First-principles data

tetragonal Ir<sub>2</sub>NiCo (space group I-4m2)
functional: DFT-r2SCAN
Fermi-level DOS including spin-orbit effects: 0.81 per eV per atom
cohesive energy including spin-orbit coupling: 5.48 eV per atom